DFT results

C12H8Br2AuN4 in P-1 by r²SCAN+SOC (remark: doubtful: the average over energy may be far from the value at the Fermi level itself, and can even change the other way) -> near-Fermi-level density of states (DOS, window half-width ≈ 0.4 eV) 0.104 states/eV per atom
Ag<sub>5</sub>Cu<sub>2</sub>Au in P1, #1 by r²SCAN -> near-Fermi-level density of states (DOS, window half-width ≈ 0.4 eV) 0.263 states/eV per atom, E − E(Pmm2 ordering) 12.68 meV atom⁻¹
Hf₂MoTiO₈ in C222 by LDA -> near-Fermi-level density of states (DOS, window half-width ≈ 0.4 eV) 0.308 states/eV per atom, spin polarisation in the vicinity of the Fermi level 63.41 %, largest single-site spin moment (m<sub>max</sub>) 1.206 μB
CoNiCu<sub>3</sub> in Cm, #8, [001], [010] shear strain component = +1.8% by r²SCAN -> near-Fermi-level density of states (DOS, window half-width ≈ 0.4 eV) 0.567 states/eV per atom, spin polarisation in the vicinity of the Fermi level -49.18 %, largest single-site spin moment (m<sub>max</sub>) 1.966 μB
MnRh2Cd4 in P4/mmm, on the lattice of MnRh2Ga4 by optB88-vdW -> near-Fermi-level density of states (DOS, window half-width ≈ 0.4 eV) 0.534 states/eV per atom, largest single-site spin moment (m<sub>max</sub>) 3.181 μB
CrRh<sub>2</sub>Pb in I4/mmm, #139, (001) in-plane biaxial strain of +2%, no out-of-plane cell relaxation by r²SCAN -> near-Fermi-level density of states (DOS, window half-width ≈ 0.4 eV) 0.607 states/eV per atom, largest single-site spin moment (m<sub>max</sub>) 3.478 μB, strain energy per atom 12.83 meV atom⁻¹, average in-plane stress (tensile positive) 6.244 GPa
NbIr in Pmma, #51 by rVV10 -> near-Fermi-level density of states (DOS, window half-width ≈ 0.4 eV) 0.915 states/eV per atom
LiRuO<sub>3</sub> in R-3c, #167 by WC -> near-Fermi-level density of states (DOS, window half-width ≈ 0.4 eV) 0.614 states/eV per atom
W<sub>3</sub>NbSe<sub>8</sub> in P-6m2, #187 by HSE06+D3(BJ) -> near-Fermi-level density of states (DOS, window half-width ≈ 0.4 eV) 0.171 states/eV per atom
TiCo<sub>6</sub>Ge<sub>6</sub> in P6/mmm, #191, -2.25% [0001] uniaxial strain by r²SCAN -> near-Fermi-level density of states (DOS, window half-width ≈ 0.4 eV) 0.588 states/eV per atom, strain energy per atom 7.168 meV atom⁻¹, uniaxial normal stress (compression negative) -8.393 GPa
LuPdAl in Pnma by HSE -> near-Fermi-level density of states (DOS, window half-width ≈ 0.4 eV) 0.356 states/eV per atom
Gd<sub>2</sub>Ni<sub>8</sub>AlGe in Immm, #71 by r²SCAN -> near-Fermi-level density of states (DOS, window half-width ≈ 0.4 eV) 0.616 states/eV per atom, spin polarisation in the vicinity of the Fermi level 7.29 %, largest single-site spin moment (m<sub>max</sub>) 7.084 μB
Zr<sub>4</sub>S<sub>6</sub>SeTe in P3m1, #156 by rev-vdW-DF2 -> near-Fermi-level density of states (DOS, window half-width ≈ 0.4 eV) 0.230 states/eV per atom
Fe3CoPtNi7 in Pmm2 by r²SCAN -> near-Fermi-level density of states (DOS, window half-width ≈ 0.4 eV) 0.535 states/eV per atom, spin polarisation in the vicinity of the Fermi level -46.35 %, largest single-site spin moment (m<sub>max</sub>) 3.253 μB
TiFe<sub>6</sub>Ge<sub>4</sub>Si<sub>2</sub> in P6/mmm, #191, ε = +3% along [1-100], all other strain components zero by HSEsol (remark: doubtful: the run may have ended in a false, metastable or unconverged electronic or spin state) -> near-Fermi-level density of states (DOS, window half-width ≈ 0.4 eV) 0.324 states/eV per atom, largest single-site spin moment (m<sub>max</sub>) 2.717 μB
Sr<sub>3</sub>Ru<sub>2</sub>Se<sub>7</sub> in I4/mmm, #139 by GAM -> near-Fermi-level density of states (DOS, window half-width ≈ 0.4 eV) 0.695 states/eV per atom
ZrScCu<sub>2</sub>Si<sub>2</sub> in P2<sub>1</sub>/m, #11 by r²SCAN -> near-Fermi-level density of states (DOS, window half-width ≈ 0.4 eV) 0.430 states/eV per atom
MnIrZn<sub>4</sub> in C2/m, #12 by r²SCAN -> near-Fermi-level density of states (DOS, window half-width ≈ 0.4 eV) 0.225 states/eV per atom, shear modulus (VRH average) 79.16 GPa, VRH Young's modulus 201.0 GPa, largest single-site spin moment (m<sub>max</sub>) 3.996 μB, VRH Poisson's ratio 0.270, polycrystalline longitudinal sound velocity 4.947 km/s
pyrite-type palladium diselenide by HSE03 -> near-Fermi-level density of states (DOS, window half-width ≈ 0.4 eV) 0.503 states/eV per atom
Cu5Al6 in Immm by r²SCAN+rVV10 -> near-Fermi-level density of states (DOS, window half-width ≈ 0.4 eV) 0.238 states/eV per atom
Nb<sub>3</sub>PtS<sub>8</sub> in P-3m1, #164 by LDA -> near-Fermi-level density of states (DOS, window half-width ≈ 0.4 eV) 0.442 states/eV per atom
Zr7Cr6 in R-3m by GGA-PBEsol -> near-Fermi-level density of states (DOS, window half-width ≈ 0.4 eV) 1.167 states/eV per atom
HfTi<sub>2</sub>N<sub>3</sub> in C2/m, #12, (010) in-plane biaxial strain of -0.5% by SCAN -> near-Fermi-level density of states (DOS, window half-width ≈ 0.4 eV) 0.381 states/eV per atom
Ag<sub>2</sub>CuNTe<sub>4</sub> in I-4, #82 by GGA-PBEsol -> near-Fermi-level density of states (DOS, window half-width ≈ 0.4 eV) 0.468 states/eV per atom